First-principles data

crystal & symmetry & system & functional & remark & formation energy [eV per atom] & observed \\
\hline
Ta$_3$AgAu & Fmm2 & chemically ordered, Fmm2 & PET-OMAD-S (machine-learned potential) & - & -0.04 & - \\
Fe$_5$Co$_4$Ni & P4/mmm & - & PBEsol & - & 0.00 & - \\
CaO2 & I41/amd & - & r2SCAN & - & -1.32 & CaO2 (I4/mmm): formation enthalpy = -157.5 kcal/mol \\
Li$_2$HgSiS$_3$Se & Cm & - & HSE06 & - & -0.92 & - \\
Hf$_7$Ga$_2$O$_6$ & C2/m & - & LDA & doubtful: it includes the strain energy of another functional's geometry & -2.60 & - \\
In$_2$B$_3$P$_4$Sb & Cm & - & HSE06 & doubtful: it includes the strain energy of another functional's geometry & 0.00 & - \\
LiIr2AgO6 & R3 & - & vdW-DF-cx & doubtful: it includes the strain energy of another functional's geometry & -0.91 & - \\
Mn$_2$V$_3$AlS$_8$ & R-3m & - & HSE06 & - & -1.33 & - \\